Simulation summary

compound & symmetry & case & functional & nearest-neighbour distance dNN of Al (neighbour: Te), charge +1 [Å] & aluminum displacement from the lattice site in the +1 charge state [Å] \\
\hline
Mg3CdTe4 & P-43m & Al on Cd's site, an ordered alloy & DFT-HSE06 & 2.64 & 0.01 \\